First-principles data

- the reaction Al(N(CH3)2)3* → Al(N(CH3)2)2* + N(CH3)2* on Al/Ni-terminated NiAl(110) precovered with 8.5 CO per nm², 1.64 nm² cell: harmonic transition-state theory on RPBE//rev-vdW-DF2 (remark: the surface itself rearranges; any barrier to entering the layer is left out; may be too fast, as any rise to the separated fragments isn't counted) log10 of the reaction probability per collision from the gas (300 °C, if the layer doesn't block it) -31.0
- the reaction WOCl4* → WOCl3* + Cl* on Si-terminated tetragonal WSi2(112) precovered with 5.6 I per nm², 1.24 nm² cell: harmonic transition-state theory on rev-vdW-DF2 (remark: this method missed its lab check on clean surfaces' barriers; the layer has a lower arrangement that the search missed; the barrier may be too high, as the path starts above the reactants' lowest state; the saddle has no imaginary mode on a rigid slab; the surface itself rearranges; the layer rearranges into a higher form than its reference, and a lower one may exist; may include a further rebuilding of the surface; any barrier to entering the layer is left out; may be too fast, as any rise to the separated fragments isn't counted) log10 of the reaction probability per collision from the gas (300 °C, if the layer doesn't block it) -6.6
- the reaction Ru(Me-amd)2(CO)2* → Ru(Me-amd)(CO)2* + Me-amd* on Al-terminated RuAl(100) precovered with 22.3 Ru per nm², 1.61 nm² cell, Me-amd: N,N'-dimethylacetamidinate: harmonic transition-state theory on rev-vdW-DF2 (remark: this method missed its lab check on clean surfaces' barriers; the surface itself rearranges; the layer rearranges into a higher form than its reference, and a lower one may exist; the search may have missed a lower arrangement of the layer; no saddle, as the path falls straight to the products; may be too fast, as any rise to the separated fragments isn't counted) log10 of the reaction probability per collision from the gas (300 °C) 0.0
- the reaction Co(iPr-amd)2* → Co(CH3CH(CH2)NC(CH3)NCH(CH3)CH3)(iPr-amd)* + H* on Co/Si-terminated CoSi(100) precovered with 2.6 CH3 per nm², 1.56 nm² cell, iPr-amd: N,N'-diisopropylacetamidinate: harmonic transition-state theory on RPBE//rev-vdW-DF2 (remark: may be too fast, as any rise to the separated fragments isn't counted; may be bound too weakly, as this method favours another spin) log10 of the reaction probability per collision from the gas (300 °C, if the layer doesn't block it) -31.5
- reaction Ni(CH2CHCH2)(Cp)* → Ni(Cp)* + CH2CHCH2* on Si-terminated NiSi2(111) precovered with 5.2 I per nm², 1.15 nm² surface supercell: harmonic transition-state theory on RPBE//rev-vdW-DF2 (remark: any barrier to entering the layer is left out; may be too fast, as any rise to the separated fragments isn't counted) log10 of the reaction probability per collision from the gas (300 °C, if the layer doesn't block it) -14.9
- HCOOH* → HCOO* + H* on Mo(110), 1.1 C6H5CH3 per nm² precoverage, 1.75 nm² surface supercell: harmonic transition-state theory on RPBE//rev-vdW-DF2 (remark: any barrier to entering the layer is left out) log10 of the reaction probability per collision from the gas (300 °C, if the layer doesn't block it) -3.4
- CH₃OH(ads) → CH₃O(ads) + H(ads) on Ru(0001) at an O precoverage of 5.9 nm⁻², 1.02 nm² surface supercell: harmonic transition-state theory on optB88-vdW//rev-vdW-DF2 (remark: the same calculation in rev-vdW-DF2 missed its lab check on clean surfaces' barriers; any barrier to entering the layer is left out) log10 of the reaction probability per collision from the gas (300 °C, if the layer doesn't block it) -2.4
- dissociation of adsorbed O₃ to adsorbed O₂ and O on Ir(111) with 1.9 preadsorbed acetylacetonate ligands per nm², 1.61 nm² cell, acac: acetylacetonate: harmonic transition-state theory on rev-vdW-DF2 (remark: this method missed its lab check on clean surfaces' barriers; no saddle was found on the path) log10 of the reaction probability per collision from the gas (300 °C, if the layer doesn't block it) 0.0
- fragmentation of surface-bound CoH(PF₃)₄ into CoH(PF₃)₃ and PF₃ adsorbates on Si-terminated CoSi₂(111) after preadsorption of 5.4 × 10¹⁴ Cl atoms/cm², 1.49 nm² surface supercell: harmonic transition-state theory on RPBE//rev-vdW-DF2 (remark: the barrier may be too high, as the path starts above the reactants' lowest state; only an estimate, as no saddle converged; may be too fast, as any rise to the separated fragments isn't counted) log10 of the reaction probability per collision from the gas (300 °C, if the layer doesn't block it) -31.8
- reaction NiCp(NO)* → Ni(NO)* + (Cp)* on Ni/Si-terminated NiSi(111) precovered with 5.2 CH3 per nm², 1.16 nm² surface supercell: harmonic transition-state theory on RPBE//rev-vdW-DF2 (remark: the layer rearranges into a higher form than its reference, and a lower one may exist; a lower path may have been missed; may be too fast, as any rise to the separated fragments isn't counted) log10 of the reaction probability per collision from the gas (300 °C, if the layer doesn't block it) -30.4
- dissociation of adsorbed TiF₄ into adsorbed TiF₃ and F on the Si/Ti-terminated Ti₅Si₃(0001) surface: harmonic transition-state theory on r2SCAN+rVV10//rev-vdW-DF2 (remark: the same calculation in rev-vdW-DF2 missed its lab check on barriers; the saddle has no imaginary mode on a rigid slab; run without spin, with rev-vdW-DF2's change with spin added; the program warned about an electronic state) log10 of the reaction probability per collision from the gas (300 °C) 0.0
- reaction Rh(Me-amd)(CO)2* → Rh(Me-amd)(CO)* + CO* on Rh(111) precovered with 7.6 CO per nm², 1.57 nm² cell, Me-amd: N,N'-dimethylacetamidinate: harmonic transition-state theory on optB88-vdW//rev-vdW-DF2 (remark: the same calculation in rev-vdW-DF2 missed its lab check on clean surfaces' barriers; any barrier to entering the layer is left out; may be too fast, as any rise to the separated fragments isn't counted) log10 of the reaction probability per collision from the gas (300 °C, if the layer doesn't block it) 0.0